When N dopant on the O site at the 180° (100) domain wall in orthorhombic Pca2_1 Hf0.5Zr0.5O2 (one defect of charge -1 per 51 Å² of wall, located at (0.25, 0.75, 0.25) of the non-polar parent cell, 3-coordinate oxygen site, cation species alternating plane by plane along c, tetragonal pattern conserved, polar layers in registry) is calculated with PBEsol on r²SCAN+rVV10 geometries (remark: not checked against measurements; the fixed cell favours places midway through a step; uncorrected for its images' field, which can attract the wall), the Eb to the domain wall (positive if attractive) is -0.041 eV.
When S_N at the 180° domain wall parallel to (11-20) in hexagonal wurtzite AlN (armchair IDB, q = +1, 107 Å² of boundary per defect) is calculated with HSE06 on r²SCAN+rVV10 geometries (remark: not checked against measurements; uncorrected for its images' field, which can attract the wall), the Eb to the domain wall (positive if attractive) is 0.040 eV and the unsigned energy difference of the defect between the two domains is 0.000 eV.
We ran LDA on r²SCAN+rVV10 geometries on La_Al at the 180° domain wall parallel to (10-10) in hexagonal wurtzite AlN (zigzag-type IDB*, defect charge state 0, defect coverage of one per 93 Å² of wall) (remark: not checked against measurements; a deeper place may be missing) and found that its Eb to the domain wall (positive if attractive) is 0.044 eV.
When W dopant on the Hf site at the 180° (010) domain wall in orthorhombic Pca2_1 HfO2 (same tetragonal distortion in both domains, no polar-layer offset, q = +2, defect at nonpolar parent coordinates (0, 0, 0), 53 Å² of DW per defect) is calculated with r²SCAN+rVV10 (remark: not checked against measurements; uncorrected for its images' field, which can attract the wall), the Eb to the domain wall (positive if attractive) is 0.629 eV and the unsigned energy difference of the defect between the two domains is 0.001 eV.
When Mg in place of Ga at the 180° domain wall on (10-10) in wurtzite GaN (the zigzag inversion boundary IDB*, charge -1, one defect per 99 Å² of wall) is calculated with LDA on r²SCAN+rVV10 geometries (remark: not checked against measurements; uncorrected for its images' field, which can attract the wall), the Eb to the domain wall (positive if attractive) is 0.104 eV and the unsigned energy difference of the defect between the two domains is 0.000 eV.
We ran r²SCAN+rVV10 on La dopant on the Hf site at the 180° (100) domain wall in orthorhombic Pca2_1 Hf0.5Zr0.5O2 (with the tetragonal pattern reversed and the polar layers in register, cations ordered in planes that alternate along c, charge -1, defect at (0, 0, 0) of the non-polar parent's cell, one defect per 51 Å² of wall) (remark: not checked against measurements; the wall slides freely from some places; uncorrected for its images' field, which can attract the wall) and found that its Eb to the domain wall (positive if attractive) is 0.379 eV.
We ran r²SCAN+rVV10 on La in place of Hf paired with a vacancy of O at the 180° domain wall on (010) in polar orthorhombic (Pca21) HfO2 (with the tetragonal pattern reversed and the polar layers in register, which is locally Pbca, charge +1, defect at (0, 0, 0) and (0.25, -0.25, 0.25) of the non-polar parent's cell, 3-fold O site, one defect per 53 Å² of wall) (remark: not checked against measurements; the defect's form is only metastable; a lower form on the path isn't counted; uncorrected for its images' field, which can attract the wall) and found that its Eb to the domain wall (positive if attractive) is -0.040 eV.
When a (Sc_Al)₂ complex at the 180° domain wall lying in the (21-30) plane of wurtzite AlN (IDB* domain wall, kink-to-kink distance 2½ cells, step carried by the kinks already present, charge 0, two-site defect at (0.333, 0.667, 0) and (-0.667, -0.333, 0) of the nonpolar parent unit cell, planar defect density of 1 per 123 Å² of wall) is calculated with r²SCAN+rVV10 (remark: not checked against measurements), the Eb to the domain wall (positive if attractive) is 0.055 eV and the unsigned energy difference of the defect between the two domains is 0.000 eV.
When As_N at the 180° domain wall parallel to (10-10) in hexagonal wurtzite AlN (zigzag-type IDB*, defect charge state 0, defect coverage of one per 93 Å² of wall) is calculated with r²SCAN+rVV10 (remark: not checked against measurements), the Eb to the domain wall (positive if attractive) is 0.039 eV and the unsigned energy difference of the defect between the two domains is 0.000 eV.
When O_N at the 180° domain wall parallel to (10-10) in hexagonal wurtzite AlN (zigzag-type IDB*, defect charge state +1, defect coverage of one per 185 Å² of wall) is calculated with HSE06 on r²SCAN+rVV10 geometries (remark: not checked against measurements; uncorrected for its images' field, which can attract the wall), the Eb to the domain wall (positive if attractive) is 0.139 eV and the unsigned energy difference of the defect between the two domains is 0.000 eV.
We ran HSE06 on r²SCAN+rVV10 geometries on Ga in place of Zn at the 180° domain wall on (10-10) in wurtzite ZnO (the zigzag inversion boundary IDB*, charge +1, one defect per 101 Å² of wall) (remark: not checked against measurements; uncorrected for its images' field, which can attract the wall) and found that its Eb to the domain wall (positive if attractive) is 0.088 eV and its unsigned energy difference of the defect between the two domains is 0.001 eV.
When substitutional Al on the Hf site with a paired O vacancy at the 180° domain boundary on the (010) plane in polar Pca2₁ Hf0.5Zr0.5O2 (tetragonal pattern maintained, in-register polar layers, cation planes alternating along the c axis, defect charge +1, sites (0, 0, 0) and (0.25, -0.25, 0.25) in nonpolar parent coordinates, O site with CN = 3, DW area per defect 53 Å²) is calculated with r²SCAN+rVV10 (remark: not checked against measurements; the defect partly reverses its neighbours; the wall slides freely from some places; uncorrected for its images' field, which can attract the wall), the Eb to the domain wall (positive if attractive) is 0.327 eV.